Q: What does PBEsol (partly with r2SCAN force constants) + T-matrix and Boltzmann transport give for a boron-on-arsenic substitution in cubic indium monoarsenide (F-43m) (-2 charge state, excluding phonon scattering by free carriers) (remark: the same calculation in r2SCAN missed its lab check on dopants that give free carriers; the defect's scattering is probably a little low; the host's gap nearly or wholly closes in this functional)?
A: The threshold defect concentration (10% decrease in lattice thermal conductivity κ_lat, 300 K) is 2.5e+19 per cm³ and the threshold defect concentration (50% decrease in lattice thermal conductivity κ_lat, 300 K) is 4.5e+20 per cm³.